Calculated properties

| formula | case | functional | remark | result |
|---|---|---|---|---|
| anatase TiO2 with 2 In for Ti and 2 Ta for Ti in 8 formula units | lowest arrangement found, stress-free, space group P-1 | r²SCAN+rVV10 | not checked against measurements | effective coordination number of In 5.9; largest displacement of In from its ideal site 0.09 Å; mean bond length of Ta 1.968 Å; shortest bond of Ta 1.907 Å; effective coordination number of Ta 5.7; largest displacement of Ta from its ideal site 0.13 Å |
| anatase TiO2 with 2 In for Ti and 1 O vacancy in 24 formula units | lowest arrangement found, stress-free, space group Pmm2 | r²SCAN+rVV10 | not checked against measurements | effective coordination number of In 5.6; largest displacement of In from its ideal site 0.10 Å; largest displacement of O from its ideal site 0.50 Å |
| In-substituted m-phase Hf₀.₅Zr₀.₅O₂ (P21/c) with an In cation fraction of 18.8% and a compensating O-vacancy fraction of 4.69% | relaxed lattice parameters and positions (zero stress), one Hf₁₃Zr₁₃In₆O₆₁ SQS, no configurational averaging | r²SCAN+rVV10 | - | effective coordination number of In 5.8; mean bond length of In 2.160 Å; effective coordination number of Hf 6.4; mean bond length of Hf 2.116 Å; effective coordination number of Zr 6.6; mean bond length of Zr 2.138 Å |
| In-doped tetragonal (P42/nmc) HfO₂ with In on 6.25% of cation sites and compensating vacancies on 1.56% of O sites | in-plane lattice fixed to the polar phase's (111) plane at +2% biaxial strain, most stable orientation of this phase, one Hf₃₀In₂O₆₃ special quasirandom structure | r²SCAN+rVV10 | the tetragonal cell is distorted, and is tetragonal only on average | effective coordination number of In 5.9; mean bond length of In 2.175 Å; effective coordination number of Hf 6.5; mean bond length of Hf 2.133 Å; effective coordination number of O 3.3; mean bond length of O 2.136 Å |
| antipolar orthorhombic Pbca HfO₂ with an indium cation fraction of 12.5% and a compensating oxygen-vacancy concentration of 3.12% of O sites | relaxed lattice parameters and positions (zero stress), one Hf₂₈In₄O₆₂ SQS, no configurational averaging | r²SCAN+rVV10 | - | effective coordination number of In 6.1; mean bond length of In 2.174 Å; effective coordination number of Hf 6.6; mean bond length of Hf 2.125 Å; effective coordination number of O 3.4; mean bond length of O 2.130 Å |
| antipolar orthorhombic Pbca HfO₂ with an indium cation fraction of 6.25% and a compensating oxygen-vacancy concentration of 1.56% of O sites | relaxed lattice parameters and positions (zero stress), one Hf₃₀In₂O₆₃ SQS, no configurational averaging | r²SCAN+rVV10 | - | effective coordination number of In 6.4; mean bond length of In 2.182 Å; effective coordination number of Hf 6.7; mean bond length of Hf 2.129 Å; effective coordination number of O 3.4; mean bond length of O 2.131 Å |
| polar o-Hf₀.₅Zr₀.₅O₂ co-doped on the cation sublattice with In (12.5%) and Nb (12.5%) | relaxed lattice parameters and positions (zero stress), one Hf₁₂Zr₁₂In₄Nb₄O₆₄ SQS, no configurational averaging | r²SCAN+rVV10 | - | effective coordination number of In 6.5; mean bond length of In 2.192 Å; effective coordination number of Hf 6.7; mean bond length of Hf 2.130 Å; effective coordination number of Zr 6.7; mean bond length of Zr 2.142 Å |
| polar o-ZrO₂ with 6.25% of the cations replaced by In and 1.56% of the O sites left vacant as compensation | (111) layer biaxially strained by 0%, one Zr₃₀In₂O₆₃ quasirandom cell, no configurational averaging | r²SCAN+rVV10 | - | effective coordination number of In 6.2; mean bond length of In 2.186 Å; effective coordination number of Zr 6.7; mean bond length of Zr 2.144 Å; effective coordination number of O 3.4; mean bond length of O 2.145 Å |